DFT results

Calculations on orthorhombic SrCoNi4As3 (Cmcm) with DFT-PBE yield a highest spin magnetic moment among all atomic sites of 0.000 μB.